{"compound": "clean TiN(100) slab", "system": "Al atom (in C4H10Al; bonded to 2 C, and to N and Ti of the surface) of the adsorbed product of the step AlEt3 → AlEt2* + Et*, areal coverage of 0.86 per square nanometer", "method": "r²SCAN+rVV10", "remark": "the product may have lower forms", "distance from Al to its nearest bonded C neighbour [Å]": 2.00, "d_max(Al–C) [Å]": 2.01, "r(Al_ads–N_surf) [Å]": 1.92, "r(Al_ads–Ti_surf) [Å]": 2.70, "height relative to the topmost heavy atom of the surface before adsorption [Å]": 1.9}
{"compound": "gaseous BH2(NHMe)", "system": "name: (methylamino)borane", "method": "binary-encounter-Bethe (BEB) theory on Hartree-Fock orbitals with an ωB97M-V threshold", "remark": "this method missed its lab check", "maximum total electron-impact ionization cross section [Å²]": 7.56}
{"compound": "a-InGaZnO4 (6.9 OH/nm²)", "system": "band of the bend of OH bonded to In and Zr (the highest in wavenumber of 3 such; one mode per cell) at the reacting site after the step O-ZrCl3* + H2O → O-ZrCl2(OH)* + HCl (earlier: ZrCl4 binds at O-H and loses Cl as HCl), 1.2 nm² surface cell", "method": "r²SCAN+rVV10", "remark": "such values missed their lab check in r2SCAN+rVV10; one small patch, and a learned potential made the glass; other bonds also changed, which the equation doesn't show; the product may have lower forms", "harmonic frequency ω [cm⁻¹]": 1103, "vibrational wavenumber in the harmonic approximation with hydrogen exchanged for deuterium [cm⁻¹]": 796}
{"compound": "O vacancy in the vicinity of the a-SiO2/a-ZrO2 interface", "system": "site in the amorphous SiO2 film, 4.1 Å off interface 2, CN = 2 (Si)", "method": "HSE", "remark": "one site in one model; a metastable level; not converged with the cell's size; this method missed its lab check", "E_t − E_v (+2/+1), a-ZrO2 [eV]": 3.08, "E_C − E_t (+2/+1, a-ZrO2) [eV]": 1.98, "E_t − E_v (+2/+1), a-SiO2 [eV]": 3.58, "E_C − E_t (+2/+1, a-SiO2) [eV]": 3.89}
{"compound": "Al3Ir", "space_group": "P63/mmc", "system": "free-standing 0.6 nm diameter [2-1-10] nanowire, 8 atoms per repeat, as Al6Ir2, 300 K, current along the wire", "method": "PBEsol + non-self-consistent spin-orbit coupling on rescaled r²SCAN geometries", "remark": "not checked against measurements", "ballistic Landauer conductance [G₀]": 3.00, "ballistic conductance per unit cross-sectional area [×10¹⁵ S/m²]": 0.812, "(G_bal/A)/(G_bal/A)_bulk": 3.04, "conductivity ratio σ/σ_bulk assuming equal, constant relaxation times": 4.02}
{"compound": "4H-carborundum", "system": "defect pair of a H interstitial defect and a Mg-for-Si substitution, Si_k site, net magnetic moment 1 μB when the charge is 0 and 0 μB when it is -1", "method": "DD-r²SCAN", "remark": "from an extrapolated curve; such barriers missed their lab check, and real ones can be far lower", "classical thermal barrier for hole capture from the 1D configuration-coordinate model, starting charge state -1 [eV]": 0.28}
{"compound": "reaction Rh(CH2CHCHCH2)(Cp)* → Rh(Cp)* + CH2CHCHCH2* on Rh(211) precovered with 11.2 H per nm²", "system": "supercell area of 1.78 nm²", "method": "harmonic transition-state theory on RPBE//rev-vdW-DF2", "remark": "may be too fast, as any rise to the separated fragments isn't counted", "lg(k_fwd/s⁻¹) at 200 °C": 12.7, "lg(k_fwd/s⁻¹) at 300 °C": 12.9, "lg(k_fwd/s⁻¹) at 400 °C": 13.0, "log10(reaction probability per collision from the gas) at 300 °C, site blocking by the layer ignored": -5.3}
{"compound": "amorphous In-Zn oxide (In:Zn = 1:1)", "system": "O atom (bonded to 3 In at 2.11 to 2.14 Å), defect-free, quenched sample 6", "method": "HSE06 on r²SCAN geometries", "remark": "such values missed their lab check; a learned potential made the glass", "¹⁷O NMR quadrupolar coupling parameter C_Q [MHz]": 4.45}
{"compound": "InP (indium monophosphide)", "system": "In-on-P antisite defect, charge -1, spin 1/2, about Cs symmetry, nucleus: In with 4 P at 2.55 to 2.56 Å, 6.51 Å from the atom with the most spin, mean of 2 alike", "method": "r²SCAN on HSE06 geometries", "remark": "the isotropic part lacks core polarization; in a test radical the isotropic part was over 25% off the all-electron value", "indium-115 isotropic HFC constant [MHz]": 72.9, "¹¹⁵In dipolar hyperfine coupling T (A∥ = A_iso + 2T) [MHz]": 7.02}
{"compound": "uncovered (111) face of aluminum", "system": "F atom (in F3S, which has no bond to the surface; bonded to S; F-S 1.68 Å) of reacted SF6 (split into F3S (with no bond to the surface) and 3 × F (on Al)), areal coverage of 0.91 per square nanometer", "method": "PBEsol ΔSCF on r²SCAN+rVV10 geometries", "remark": "its lab check passed, but had no case like this; other products may be lower; a charge-transfer final state, so the main line may lie higher", "F 1s core-level binding energy relative to E_F (calibrated against one experimental peak) [eV]": 684.21}
{"compound": "amorphous SiO2 with a surface fluorine density of 4.1 nm⁻²", "system": "surface O atom (bonded to 2 Si, and to Al of the adsorbate; 0.6 Å below the adsorbate-free surface's top heavy atom) beside intact adsorbed AlCl3, areal coverage of 0.69 per square nanometer", "method": "HSE06 ΔSCF on r²SCAN+rVV10 geometries", "remark": "its lab check passed, but had no case like this; one small patch, and a learned potential made the glass; the surface is metastable, as it has a lower form", "O 1s binding energy (referenced to the vacuum level of the adsorbate-free surface, calibrated to one measured line) [eV]": 539.97, "O 1s relative binding energy (substrate line set to zero) [eV]": 1.17}
{"compound": "Ba-doped polar orthorhombic Hf0.5Zr0.5O2 (Pca2₁) with Ba on 6.25% of cation sites and charge-compensating vacancies on 3.12% of O sites", "system": "in-plane cell vectors of the polar phase's (111) plane scaled by 0% biaxial strain, own orientation of lowest energy, one special quasi-random Hf15Zr15Ba2O62 cell", "method": "r²SCAN", "remark": "not checked against measurements", "calculated band gap (counting any defect levels) [eV]": 4.27}
{"compound": "amorphous In-Zn-O with In:Zn = 5:1", "system": "In atom (bonded to 6 O; 2.09 Å from the defect) at an O vacancy (charge +2; the missing O was bonded to 3 In; nearest metals In at 1.9 Å, In at 2.1 Å, In at 3.0 Å, In at 3.6 Å and In at 3.7 Å)", "method": "LAK on r²SCAN geometries", "remark": "such values missed their lab check, which had only other elements; a learned potential made the glass; includes a lasting rearrangement of the glass", "¹¹⁵In quadrupolar coupling constant C_Q [MHz]": 174}
{"compound": "Ir(111) with a quarter monolayer of O adsorbed at fcc hollows in a (2×2) pattern", "system": "C atom (bonded to 3 H and N; one of 2 alike) of intact adsorbed SiH3(NMe2), areal coverage of 0.98 per square nanometer", "method": "r²SCAN ΔSCF on r²SCAN+rVV10 geometries", "remark": "not checked against measurements; at best metastable, as a reacted form is lower", "core-level C 1s binding-energy shift (relative to C bonded to 3 H and N in gaseous SiH3(NMe2), after adding the adsorbate-free surface's work function) [eV]": -0.77, "initial-state part of the C 1s shift (relative to C bonded to 3 H and N in gaseous SiH3(NMe2), after adding the adsorbate-free surface's work function) [eV]": 1.45, "final-state (screening) part of the C 1s shift (relative to C bonded to 3 H and N in gaseous SiH3(NMe2), after adding the adsorbate-free surface's work function) [eV]": -2.22}
{"compound": "an O vacancy near the interface of amorphous Y2O3 on amorphous SiO2", "system": "1.3 Å into the amorphous Y2O3 from interface 1, total charge 0, reaction: among the atoms of the O vacancy + H2, a step that breaks Y-O, Y-H, Y-O and Y-H and forms Y-H, Y-O, Y-H and Y-H", "method": "HSE06 + transition-state theory with a kT/h prefactor", "remark": "one path at one site in one model; a more direct path may be much lower; an end point may not be fully relaxed; more than one step, with one saddle converged; the path dips below its end; not checked against measurements", "log10(k_rev/s⁻¹) with zero-point energy correction at 125 °C": -2.9, "log10(k_rev/s⁻¹) with zero-point energy correction at 400 °C": 3.8}
{"compound": "Mo", "space_group": "Im-3m", "system": "dissolved Sc", "method": "PBEsol on r²SCAN geometries", "remark": "the same calculation in r2SCAN missed its lab check on differences between solutes", "equilibrium E_a for diffusion via vacancies, from the ground-state site [eV]": 4.22}
{"compound": "amorphous In-Zn-O with In:Zn = 1:3", "system": "O atom (bonded to 4 Zn at 1.89 to 2.04 Å), defect-free quenched configuration #7", "method": "r²SCAN", "remark": "such values missed their lab check; a learned potential made the glass", "¹⁷O NMR quadrupolar coupling parameter C_Q [MHz]": 3.73, "EFG asymmetry parameter η": 0.27}
{"compound": "bixbyite In2O3", "space_group": "Ia-3", "system": "Al on In's site next to Mo on In's site, charge +3, on the In site with 6 O at 2.18 Å and the In site with 6 O at 2.13 to 2.23 Å", "method": "r²SCAN", "remark": "such values missed their lab check, which had only other elements", "initial-state ΔBE(In 3d) vs. defect-free crystal (single atom at r = 2.8 Å from defect center) [eV]": 1.17, "initial-state ΔBE(In 3d) vs. defect-free crystal (single atom at r = 3.8 Å from defect center) [eV]": 0.85, "initial-state ΔBE(In 3d) vs. defect-free crystal (single atom at r = 4.0 Å from defect center) [eV]": 1.19, "initial-state ΔBE(In 3d) vs. defect-free crystal (single atom at r = 4.4 Å from defect center) [eV]": 0.73, "initial-state ΔBE(In 3d) vs. defect-free crystal (single atom at r = 4.6 Å from defect center) [eV]": 0.75}
{"compound": "unmodified MgO (100) surface", "system": "ordered monolayer of the phosphonic acid C10H6F17O3P (R-PO(OH)2 → RPO3H* + H*, R = 1H,1H,2H,2H-perfluorodecyl, H* on a surface anion), coverage 3.79 molecules nm⁻², 2 per surface cell", "method": "rev-vdW-DF2", "remark": "this kind of calculation missed its lab check; protons moved, so the layer isn't quite the equation's product; the molecules pull a cation off the surface, and may etch it", "monolayer thickness d between the uppermost atoms of the uncoated substrate and of the molecules, neglecting H [Å]": 16.3}
{"compound": "a single Ta adatom at a B step (with a triangular microfacet) of Hf(0001)", "method": "GGA-PBEsol", "remark": "the same calculation in r2SCAN+rVV10 missed its lab check on barriers; the search for paths was incomplete; the adatom is metastable, as it's lower once it enters or rearranges the surface; a saddle lies slightly off the traced path", "migration barrier along the step bottom, by hopping [eV]": 0.176, "E_a for step descent by hopping (initial state at the upper step edge) [eV]": 1.461, "descent saddle-point energy for the exchange mechanism, relative to the upper-edge adsorption site [eV]": 0.026}
{"compound": "Si3Ge:B (P-4m2, [B] = 3.8×10²⁰ cm⁻³, 1.04% of Si sites)", "system": "ordered alloy, neutral-dopant supercell, site adjacent to 4 Si atoms, cell held at the pristine r2SCAN lattice, -42m point symmetry at the site, spin-orbit coupling omitted", "method": "HSE06 on r²SCAN geometries", "remark": "not checked against measurements", "calculated host E_g without dopants [eV]": 0.905}
{"compound": "baddeleyite-type hafnium(IV) oxide", "system": "defect pair of a Sc-for-Hf substitution and a Sc-for-Hf substitution, charge 0, atom: O with 1 O at 1.49 Å, 2 Hf at 2.20 Å and 1 Sc at 2.26 Å, 2.3 Å from the defect", "method": "HSE06 ΔSCF on r²SCAN geometries", "remark": "such values missed their lab check", "oxygen 1s core-electron binding energy minus its value at the same site in the defect-free lattice [eV]": 2.95, "O 1s XPS chemical shift vs. the mean of all oxygen sites in the defect-free crystal [eV]": 2.69}
{"compound": "reaction Mo(C6H6)2(g) + 13 NH3(g) → MoN(s) + 12 HCN(g) + 39/2 H2(g)", "method": "RPBE//rev-vdW-DF2", "remark": "this method missed its lab check, putting depositions too far uphill", "electronic contribution to the reaction energy [eV]": 22.94, "Gibbs reaction energy at 200 °C, all gases at 1 bar each [eV]": 7.19, "Gibbs reaction energy at 300 °C, all gases at 1 bar each [eV]": 4.84, "Gibbs reaction energy at 400 °C, all gases at 1 bar each [eV]": 2.43}
{"compound": "gas-phase protonolysis TS for WF4I2 + HI → WF3I3 + HF", "system": "S = 0 pathway", "method": "ωB97X-D3(BJ)", "length of the forming H–F bond [Å]": 1.34, "Mayer bond order of the forming H-F bond": 0.23}